r2SCAN+rVV10 shifted to the HSE06 gap predicts that CaBi3O4Br3 [I4mm] has a calculated onset above band gap of 0.40 eV, an onset of direct absorption at 10 per μm of 3.86 eV, a direct absorption at 589 nm of 0.81 per μm and an efficiency of an ideal solar cell 0.5 μm thick by direct absorption of 16.2 %.
r2SCAN shifted to the HSE06 gap gives Ba3ErRu2O9 [P63/mmc] (remark: 4f levels left out) a calculated onset above band gap of 0.10 eV, an onset of direct absorption at 10 per μm of 1.88 eV, a direct absorption at 589 nm of 3.3 per μm and an efficiency of an ideal solar cell 0.5 μm thick by direct absorption of 26.3 %.
r2SCAN+rVV10 shifted to the HSE06 gap predicts that AlHTe [P1] has a calculated onset above band gap of 0.79 eV, an onset of direct absorption at 10 per μm of 3.67 eV, a direct absorption at 589 nm of 0.00 per μm and an efficiency of an ideal solar cell 0.5 μm thick by direct absorption of 2.5 %.
r2SCAN+rVV10 shifted to the HSE06 gap gives RbNiThS3 [Cmcm] a calculated onset above band gap of 0.10 eV, an onset of direct absorption at 10 per μm of 3.64 eV, a direct absorption at 589 nm of 0.00 per μm and an efficiency of an ideal solar cell 0.5 μm thick by direct absorption of 12.4 %.
r2SCAN+rVV10 shifted to the HSE06 gap gives TlSbSeS [P-1] a calculated onset above band gap of 0.42 eV, an onset of direct absorption at 10 per μm of 2.13 eV, a direct absorption at 589 nm of 9.2 per μm and an efficiency of an ideal solar cell 0.5 μm thick by direct absorption of 21.9 %.
r2SCAN+rVV10 shifted to the HSE06 gap gives Tl2RaBr8 (thallium radium bromide) [C2/m] a calculated onset above band gap of 0.06 eV, an onset of direct absorption at 10 per μm of 2.96 eV, a direct absorption at 589 nm of 0.00 per μm and an efficiency of an ideal solar cell 0.5 μm thick by direct absorption of 12.1 %.
r2SCAN+rVV10 shifted to the HSE06 gap predicts that Tl3PaU3S8 (thallium protactinium uranium sulfide) [R-3m] has a calculated onset above band gap of 0.20 eV, an onset of direct absorption at 10 per μm of 0.94 eV, a direct absorption at 589 nm of 15 per μm and an efficiency of an ideal solar cell 0.5 μm thick by direct absorption of 17.5 %.
r2SCAN+rVV10 shifted to the HSE06 gap gives In5AtBr4 [C2/m] a calculated onset above band gap of 0.25 eV, an onset of direct absorption at 10 per μm of 2.15 eV, a direct absorption at 589 nm of 8.0 per μm and an efficiency of an ideal solar cell 0.5 μm thick by direct absorption of 24.7 %.
r2SCAN+rVV10 shifted to the HSE06 gap gives C10H12MoO2S4 [P-1] a calculated onset above band gap of 0.00 eV, an onset of direct absorption at 10 per μm of 1.84 eV, a direct absorption at 589 nm of 18 per μm and an efficiency of an ideal solar cell 0.5 μm thick by direct absorption of 26.3 %.
r2SCAN+rVV10 shifted to the HSE06 gap gives Rb2ScNpTe4 (rubidium scandium neptunium telluride) [P2/m] a calculated onset above band gap of 0.02 eV, an onset of direct absorption at 10 per μm of 2.08 eV, a direct absorption at 589 nm of 12 per μm and an efficiency of an ideal solar cell 0.5 μm thick by direct absorption of 27.4 %.
r2SCAN+rVV10 shifted to the HSE06 gap predicts that InSb3S6 [P2_1/m] has a calculated onset above band gap of 0.28 eV, an onset of direct absorption at 10 per μm of 2.61 eV, a direct absorption at 589 nm of 1.5 per μm and an efficiency of an ideal solar cell 0.5 μm thick by direct absorption of 18.5 %.
r2SCAN shifted to the HSE06 gap + spin-orbit coupling predicts that NaAuO [I4/mmm] has a calculated onset above band gap of 0.48 eV, an onset of direct absorption at 10 per μm of 3.13 eV, a direct absorption at 589 nm of 0.00 per μm and an efficiency of an ideal solar cell 0.5 μm thick by direct absorption of 10.6 %.
r2SCAN+U shifted to the HSE06 gap predicts that MnNb3O6 (manganese niobium oxide) [C2/m] has a calculated onset above band gap of 0.36 eV, an onset of direct absorption at 10 per μm of 0.88 eV, a direct absorption at 589 nm of 23 per μm and an efficiency of an ideal solar cell 0.5 μm thick by direct absorption of 7.6 %.
r2SCAN shifted to the HSE06 gap gives NaZnAs (sodium zinc arsenide) [P4/nmm] a calculated onset above band gap of 0.18 eV, an onset of direct absorption at 10 per μm of 2.51 eV, a direct absorption at 589 nm of 7.1 per μm and an efficiency of an ideal solar cell 0.5 μm thick by direct absorption of 26.8 %.
r2SCAN shifted to the HSE06 gap predicts that SrIn2S4 [Cmcm] has a calculated onset above band gap of 0.25 eV, an onset of direct absorption at 10 per μm of 2.79 eV, a direct absorption at 589 nm of 2.2 per μm and an efficiency of an ideal solar cell 0.5 μm thick by direct absorption of 20.3 %.
r2SCAN+U+rVV10 shifted to the HSE06 gap gives Tl5CoCl8 (thallium cobalt chloride) [I-4m2] a calculated onset above band gap of 0.07 eV, an onset of direct absorption at 10 per μm of 1.72 eV, a direct absorption at 589 nm of 16 per μm and an efficiency of an ideal solar cell 0.5 μm thick by direct absorption of 28.6 %.